DFT results

Q: What does r²SCAN+rVV10 on rev-vdW-DF2 geometries give for an ordered monolayer of the phosphonic acid C8H19O3P (R-PO(OH)2 → RPO3* + H2, R = octyl) on bare Cu(111) substrate (Γ = 5.21 molecules nm⁻², 2/cell) (remark: this kind of calculation missed its lab check; such changes were mostly too negative; includes a rearrangement of the surface)?
A: The coating-induced work function change is -0.57 eV.

Task: estimate the r2SCAN result for the point defect Al(C) in Ta2C in No. 164 (remark: not checked against measurements).
Answer: heat of solution of aluminum (references: bulk Al, diamond-phase carbon) 6.71 eV